Computed values

We ran MACE-MPA-0 (machine-learned potential) on ordered NbAs₀.₅P₀.₅ [Cc] (-0.8% biaxial strain in the (001) plane) and found that its volume is 16 Å³/atom. We ran LDA on AlB₃As₄ [Imm2] (at 4.5 GPa) and found that its volume is 15 Å³/atom. When Sn2Si3Ge5 [I-4m2] (-0.8% uniaxial strain along [110]) is calculated with PBEsol, the mean transverse strain is 0.236 %. When HfZrMo₂N₄ [Pmm2] (-1% biaxial strain in the (001) plane) is calculated with SevenNet-0 (machine-learned potential), the energy relative to the unstrained cell is 2.748 meV/atom and the mean in-plane stress, positive in tension is -3.900 GPa. We ran PBE on an ultrathin sheet of ordered Sn₀.₅Ge₀.₅S₂ (+1% uniaxial strain in its plane, at right angles to a shortest lattice vector) and found that its computed band gap is 0.9 eV. When NaBaHfBiO₆ [F4̄3m] (-2.25% uniaxial strain along [110], other dimensions held) is calculated with r2SCAN, the energy relative to the unstrained cell is 6.521 meV/atom and the uniaxial stress, positive in tension is -6.547 GPa. When WSSe [P6̄m2] is calculated with GFN1-xTB (tight binding), the volume is 18 Å³/atom. We ran PBEsol on Ag5As [R32] (-1.6% biaxial strain in the (0001) plane) and found that its density of states at the Fermi level is 0.351 states/eV per atom, its energy relative to the unstrained cell is 4.216 meV/atom and its mean in-plane stress, positive in tension is -2.591 GPa.